Simulation summary

- clean nickel (111) surface, ordered monolayer of the thiol C11H24S (R-SH → RS* + ½ H2, R = undecyl), grafting density 4.81 molecules/nm², 1 per simulation cell: optB88-vdW on rev-vdW-DF2 geometries (remark: not checked against measurements; uncertain by about 0.2 μB) change in the ferromagnetic slab's spin moment on coating -0.4 μB per molecule